* the reaction CC(C)O* → CCO* + C* on Ru(10-15): r2SCAN+rVV10//rev-vdW-DF2 (remark: the same calculation in rev-vdW-DF2 missed its lab check) intrinsic activation energy of the surface step, from the adsorbed reactant 0.82 eV